Computed values

With DD-PBE0 on HSE06 geometries, we obtain for N on O's site next to N on O's site in HfO2 in Pca21 (charge +1, spin 1/2, on the O site with 3 Hf at a mean 2.10 Å and the O site with 3 Hf at a mean 2.10 Å, about C1 symmetry, nucleus: Hf with 6 O at 2.10 to 2.31 Å and 1 N at 2.17 Å, 3.04 Å from the atom with the most spin) (remark: the electron may be partly the host's own) an atomic spin population (Voronoi partitioning) of 0.034 electrons.
With PBEsol on HSE06 geometries, we obtain for a Re atom occupying a Si lattice site in 4H-SiC in P6$_3$mc (4H polytype, charge +2, spin 1/2, on the quasi-cubic site of Si, about C1 symmetry, nucleus: Si with 4 C at 1.86 to 1.92 Å, 3.11 Å from the atom with the most spin, mean of 3 alike) an atomic spin population (Voronoi partitioning) of 0.025 electrons.